LiMg2InF8 in P2/c; DFT (r2SCAN); K0: 85 GPa